At the rVV10 level, Pt2Ta2HfS10 (C2/m) (+1.5% biaxial strain in the (100) plane) shows a theoretical VBM–CBM gap of 0.0 eV.
According to N12-SX, MgZn2SSe2 (I-4m2) (+1% biaxial strain in the (100) plane) has a theoretical VBM–CBM gap of 3.1 eV.
At the HSE level, PbGa2MgN4 (I-42m) (on the lattice of MgGa2SnN4) shows a theoretical VBM–CBM gap of 1.8 eV.
According to B3PW91, Na3SeO4F (P-43m) has a theoretical VBM–CBM gap of 6.5 eV.
At the WC level, CoFeTiSi (F-43m) (-0.75% biaxial strain in the (001) plane) shows a theoretical VBM–CBM gap of 0.0 eV.
At the r²SCAN level, AlIn3O6 (P-6m2) shows a theoretical VBM–CBM gap of 1.7 eV.
At the PBEsol+DMFT level, Ni2RuW (I4/mmm) shows a theoretical VBM–CBM gap of 0.0 eV.
At the LDA level, Hf2TiGe6 (C222) shows a theoretical VBM–CBM gap of 0.0 eV.
According to TASK, BiTaNa2O6 (R3) (+1.6% biaxial strain in the (0001) plane) has a theoretical VBM–CBM gap of 1.8 eV.
According to DD-r²SCANH, NaCl-type thallium bromide has a theoretical VBM–CBM gap of 3.6 eV. In the lab, TlBr (CsCl type, Pm-3m) shows a band gap of 2.68 eV.
According to SCAN, Sr2ZrAlO6 (Fm-3m) (on the lattice of Sr2TiAlO6) has a theoretical VBM–CBM gap of 0.0 eV.
According to HSE, Cd3AuBa (I4mm) has a theoretical VBM–CBM gap of 0.0 eV.